Computed values

1. ZrHf$_{2}$NbN$_{4}$ [Cmmm]: LAK density of states within about 0.2 eV of the Fermi level 0.353 states/eV per atom
2. YTiFe$_{4}$ [F$\bar{4}$3m], constrained to the YHfFe$_{4}$ lattice: DFT-LDA (remark: doubtful) density of states within about 0.2 eV of the Fermi level 0.943 states/eV per atom, spin polarisation near the Fermi level 10.22 %, largest spin moment on one atom 1.717 μB
3. Mn6AlBSb [P-6], spins alternating (0001) planes: GGA-PBE density of states within about 0.2 eV of the Fermi level 0.763 states/eV per atom, spin polarisation near the Fermi level 81.11 %, largest spin moment on one atom 2.840 μB, energy relative to the ferromagnetic start -0.40 meV per Mn atom
4. NbRu [P4/mmm], +2.4% axial strain in the [110] direction: GGA-PBEsol density of states within about 0.2 eV of the Fermi level 1.166 states/eV per atom, mean Fermi velocity 4.557 10⁵ m/s, uniaxial stress, positive in tension 3.871 GPa
5. Ag$_{3}$In$_{4}$Sn [Pm], under uniaxial strain of +2% in the [001] direction, other dimensions fixed: DFT-LDA density of states within about 0.2 eV of the Fermi level 0.359 states/eV per atom, uniaxial stress, positive in tension 1.258 GPa
6. Ta$_{5}$Al$_{2}$C$_{3}$ [R$\bar{3}$m]: GGA-PBE density of states within about 0.2 eV of the Fermi level 0.213 states/eV per atom
7. Ru2RhNiAl4 [R-3m], -3% uniaxial strain along [0001], other dimensions held: PW91 density of states within about 0.2 eV of the Fermi level 0.186 states/eV per atom, energy relative to the unstrained cell 14.16 meV/atom, uniaxial stress, positive in tension -11.99 GPa
8. VWO$_{5}$ [I4mm], pressurized to 2.5 GPa: GGA-PBEsol density of states within about 0.2 eV of the Fermi level 0.304 states/eV per atom
9. HgSnSTe [Amm2]: rev-vdW-DF2 density of states within about 0.2 eV of the Fermi level 0.288 states/eV per atom, mean Fermi velocity 7.084 10⁵ m/s
10. TiCrCSi [R3m], pressurized to 6 GPa: GGA-PBE density of states within about 0.2 eV of the Fermi level 0.936 states/eV per atom, mean Fermi velocity 2.344 10⁵ m/s
11. PtGa$_{2}$ [I4/mcm]: r2SCAN meta-GGA density of states within about 0.2 eV of the Fermi level 0.372 states/eV per atom
12. Ti$_{2}$PdNiSi$_{4}$ [Pm], pressurized to 4.5 GPa: GGA-PBE density of states within about 0.2 eV of the Fermi level 0.428 states/eV per atom
13. TaRu$_{3}$ [P6$_{3}$/mmc]: DFT-LDA density of states within about 0.2 eV of the Fermi level 1.295 states/eV per atom
14. IrNiGeSi [Pmc2$_{1}$], +2.4% axial strain in the [001] direction: GGA-PBEsol density of states within about 0.2 eV of the Fermi level 0.362 states/eV per atom, uniaxial stress, positive in tension 3.973 GPa
15. Ta$_{4}$Ru$_{2}$N$_{3}$ [C2/m], -0.75% biaxial strain parallel to (001): r2SCAN meta-GGA density of states within about 0.2 eV of the Fermi level 0.580 states/eV per atom, energy relative to the unstrained cell 1.965 meV/atom, mean in-plane stress, positive in tension -2.931 GPa
16. VMoC2 [P4/mmm]: PBE+SOC density of states within about 0.2 eV of the Fermi level 0.576 states/eV per atom, mean Fermi velocity 5.195 10⁵ m/s